DFT results

compound & case & method & remark & normal component of the zero-field polarization for the geometry of the film's central layers, measured from centrosymmetric cubic fluorite [μC cm⁻²] & electric displacement at the centre of the film [μC cm⁻²] & out-of-plane strain at the film center relative to bulk with the same in-plane lattice parameters [%] & bulk value of the average out-of-plane cation–anion polar shift [Å] \\
\hline
a shorted capacitor of polar (Pca21) HfO2 (001) between Ti-ended TiN(111) electrodes & 8 cation planes thick, rock-salt TiN strained to fit the film, abrupt single-domain model, polarization counted from cubic fluorite, with 1/2 O removed for each outermost cation at its top interface, polarized toward the top interface & r2SCAN+rVV10 & not checked against measurements & 48.2 & 46.6 & 0.2 & 0.29 \\